Computed values

Compound & System & Functional & Remark & out-of-plane IR intensity per cell [km/mol] \\
\hline
α-cristobalite SiO2(101) surface with 4.9 NH2/nm² & band of the N-C stretch of CH3 bonded to N (mixed with the C-C stretch of CH3 bonded to C; the lower in wavenumber of 2 such; one mode per cell) at the reacting site after the step N-H* + Hf(NEtMe)4 → N-Hf(NEtMe)3* + HNEtMe, simulation cell of 1.6 nm² & r2SCAN+rVV10 & not checked against measurements; one of several forms of this termination; the product may have lower forms & 1.6 \\
otherwise H-passivated Si(001)-(2×1) surface & band of the bend of GeH bonded to two Si (mixed with the bend of H bonded to Ge and Si; the higher in wavenumber of 2 such; one mode per cell) at the reacting site after the step Cl* + H* → HCl(g) (with both atoms from the first of two neighbouring top atoms that aren't dimerised (SiH-Cl and GeH-H); each site atom also has an outer H), simulation cell of 2.4 nm² & r2SCAN+rVV10 & not checked against measurements; this method's intensities are noisy on Si and Ge, and weak ones by twofold or more; the product may have lower forms & 0.1 \\